Computed values

Cd3SSeTe (space group Imm2, orthorhombic), (010) surface plane, thickness t = 11.1 Å by GGA-PBEsol => IP 5.44 eV
Ge3C (space group R3m) by PET-OMat-S (machine-learned potential) => lowest optical-branch frequency at the BZ center (negative for an imaginary mode) 87.86 cm^-1